Mg6Si2SO (C2/m) by HSE (remark: doubtful: it includes the strain energy of another functional's geometry) → formation energy referenced to the Imma phases of Mg3SiO and Mg3SiS 44.62 meV atom⁻¹